Simulation summary

HSE06 + SOC predicts that In0.0625Al0.6875Ga0.25N/AlGaN (6.25% Al), coherently strained to (0001)-oriented GaN (remark: this method failed a lab check: barrier for holes) has a band offset VBM(In0.0625Al0.6875Ga0.25N) − VBM(Al0.0625Ga0.9375N) of -0.336 eV.